DFT results

Compound	Space group	Case	Theory	Remark	Result
ordered W0.75Mo0.25SeTe	Pm	neutral missing Te atom (v_Te) (site 1 of 4), 24-atom supercell, referenced to the pure elements	MACE-MPA-0 (machine-learned potential)	doubtful: it includes the strain energy of another functional's geometry	E_f 1.80 eV
ordered In0.25Al0.75As0.25P0.25Sb0.5	Cm	-	PBEsol	-	mean interatomic distance between aluminum and its 4 nearest neighbouring atoms 2.563 Å